Within SevenNet-0+D3(BJ) (machine-learned potential), Al_Si in SnSiO4 in Cmmm, no. 65 (substitution level 1/4) is found to have an energy of substitution of 0.3 eV. Zn_Au in Au2Cu in P-3m1, no. 164 (substitution level 1/18) was studied in MACE-MPA-0 (machine-learned potential), where its energy of substitution equals -0.4 eV. Within DFT-PBEsol, Bi substituting for Sn (next to 6 Au) in AuCuSn2 in P-6m2 (1 in 16) (remark: doubtful) is found to have an energy of substitution of 0.5 eV. Bi_Ge in Ge2As2Te5 in P-3m1, no. 164 (substitution level 1/8) was studied in rev-vdW-DF2, where its energy of substitution equals 0.3 eV. Ga_Ti in Ba2ZrTiO6 in Amm2, no. 38 (substitution level 1/4) was studied in DFT-r2SCAN, where its energy of substitution equals 6.4 eV. Within PBE+D3, Ga_Si (next to 1 C) in GeSi3C3Sn in P3m1, no. 156 (substitution level 1/12) (remark: doubtful: it includes the strain energy of another functional's geometry) is found to have an energy of substitution of -0.2 eV. Within MACE-MPA-0 (machine-learned potential), W substituting for Hf in HfTiSi4 in F222 (1 in 6) is found to have an energy of substitution of 0.2 eV. Co_Pt in sperrylite (platinum diarsenide) (substitution level 1/8) was studied in DFT-PBE (remark: doubtful), where its energy of substitution equals 0.9 eV. Within WC, Sb_As in lithium hexafluoroarsenate (LiAsF6) in R-3, no. 148 (substitution level 1/4) is found to have an energy of substitution of -0.9 eV. Within DFT-PBEsol, F_N (site 2 of 4) in Ti8N5 in P-4m2, no. 115 (substitution level 1/10) is found to have an energy of substitution of 0.8 eV. Cl_N (site 2 of 2) in TaNbN in P31m, no. 157 (substitution level 1/9) was studied in DFT-PBEsol, where its energy of substitution equals 5.8 eV. C_P in TiAgZn3P4 in P-43m, no. 215 (substitution level 1/16) was studied in DFT-r2SCAN, where its energy of substitution equals 2.9 eV.